DFT results

At the GGA-PBEsol level, cubic MgLa$_{2}$Zn (space group Fm-3m) shows a C44 of 39.04 GPa, a Drude ħω_p (rms average over x, y and z) of 3.870 eV, a direction-averaged ρλ of 14.43 10⁻¹⁶ Ω m², a VRH Poisson's ratio of 0.272, a polycrystalline longitudinal elastic wave velocity v$_{l}$ of 3.638 km/s and a transverse acoustic velocity v$_{T}$ in polycrystalline form of 2.036 km/s.
According to GGA-PBEsol, rhombohedral Cs$_{3}$NbSeTe$_{3}$ (space group R3m) has a C44 of 4.85 GPa.
At the PET-MAD-S 1.6 (machine-learned potential) level, rhombohedral Y$_{2}$AsTe (space group R-3m) shows a C44 of 46.05 GPa, a VRH Poisson's ratio of 0.242, a polycrystalline longitudinal elastic wave velocity v$_{l}$ of 4.336 km/s, a transverse acoustic velocity v$_{T}$ in polycrystalline form of 2.530 km/s and a Debye temperature derived from elastic moduli of 278.1 K.
At the MACE-MPA-0 (machine-learned potential) level, tetragonal WCrN (space group P4/nmm) shows a C44 of 45.04 GPa, a VRH Poisson's ratio of 0.359, a polycrystalline longitudinal elastic wave velocity v$_{l}$ of 5.133 km/s, a transverse acoustic velocity v$_{T}$ in polycrystalline form of 2.404 km/s and a Debye temperature derived from elastic moduli of 363.1 K.